- C12H14N4NiO6 in P-1: r2SCAN+rVV10 electrons per atom (filled shells, Ni 3d) 8.2, band centre from the valence band top (filled shells, Ni 3d) -1.46 eV, electrons per atom (filled shells, C 2p) 2.5, band centre from the valence band top (filled shells, C 2p) -5.81 eV, electrons per atom (filled shells, O 2p) 4.8, band centre from the valence band top (filled shells, O 2p) -4.18 eV
- ZrFeRuSn in F-43m: r2SCAN meta-GGA sizes of spin moments (with spin-orbit coupling, Fe) 2.49 μB, sizes of spin moments (with spin-orbit coupling, Ru) 0.23 μB
- Na10SrSn12 intermetallic in I-43m: r2SCAN meta-GGA bulk over shear modulus 1.88, longitudinal sound speed 3.13 km/s, transverse sound speed 1.74 km/s, mean sound speed 1.94 km/s, Debye temperature 184 K, minimum lattice thermal conductivity 0.37 W/(m K)
- WNiP2 (tungsten nickel phosphide) in P63/mmc: r2SCAN meta-GGA colour CIELAB (L*) 74, colour CIELAB (a*) 1, colour CIELAB (b*) -3, colour CIELAB (C*) 3
- TlPbRhF6 (thallium lead rhodium fluoride) in P-31c: r2SCAN shifted to the HSE06 gap onset of direct absorption at 1 per μm 3.90 eV, theoretical onset above band gap 0.02 eV, onset of direct absorption at 10 per μm 4.15 eV, direct absorption at 589 nm 0.00 per μm, efficiency of an ideal solar cell 0.5 μm thick by direct absorption 0.1 %
- C4H14CdCl4N2 in P21/c: r2SCAN+rVV10 formation energy -0.54 eV per atom
- Y5Ni3 in P63/mcm: r2SCAN meta-GGA colour CIELAB (L*) 78, colour CIELAB (a*) 2, colour CIELAB (b*) -3, colour CIELAB (C*) 4
- LaAgO3 (lanthanum silver oxide) in Pbcm: r2SCAN meta-GGA electron density of states mass 7.9 m_e, effective density of conduction states at 300 K 5.6e+20 per cm³, distance to the next conduction band 0.00 eV, hole mass 2.3 m_e, hole density of states mass 4.6 m_e, effective density of valence states at 300 K 2.4e+20 per cm³
- LaFe12B6 (lanthanum iron boride) in R-3m: r2SCAN meta-GGA formation energy -0.16 eV per atom
- Ti2CrIr2AuAl2 in P-4m2: r2SCAN meta-GGA electrons per atom (filled shells, Ti 3d) 2.9, band centre from the Fermi level (filled shells, Ti 3d) -2.68 eV, electrons per atom (filled shells, Cr 3d) 5.2, band centre from the Fermi level (filled shells, Cr 3d) -1.92 eV, electrons per atom (filled shells, Ir 5d) 8.1, band centre from the Fermi level (filled shells, Ir 5d) -3.59 eV
- CaTa2O(P4O13)(P2O7) in C2/m: r2SCAN meta-GGA mean Bader charge (Ca) 1.70 e, mean Bader charge (Ta) 3.13 e, mean Bader charge (P) 3.91 e, mean Bader charge (O) -1.49 e
- Sr2Ag3 in Immm: r2SCAN meta-GGA states at the Fermi level per eV per atom of its element (Sr 4d) 0.55, states at the Fermi level per eV per atom of its element (Ag 4d) 0.030
- TiNbIn2 intermetallic in P4/mmm: r2SCAN meta-GGA colour CIELAB (L*) 74, colour CIELAB (a*) 1, colour CIELAB (b*) 4, colour CIELAB (C*) 4
- AcFePuO6 (actinium iron plutonium oxide) in P312: r2SCAN+U shifted to the HSE06 gap theoretical onset above band gap 0.03 eV, onset of direct absorption at 10 per μm 3.40 eV, direct absorption at 589 nm 0.00 per μm, efficiency of an ideal solar cell 0.5 μm thick by direct absorption 7.6 %
- Ta4CoGe (tantalum cobalt germanide) in P4/mcc: r2SCAN meta-GGA interband ε2 (0.5 eV) 58, interband ε2 (0.75 eV) 37, interband ε2 (1 eV) 37, interband ε2 (1.25 eV) 33, interband ε2 (1.5 eV) 26, interband ε2 (2 eV) 23
- C10H8Cl4N2Zn in P-1: r2SCAN+rVV10 shifted to the HSE06 gap refractive index at long wavelengths 1.77, electronic permittivity 3.15, refractive index at 589 nm 1.81, birefringence at long wavelengths 0.274, birefringence at 589 nm 0.303, Abbe number 26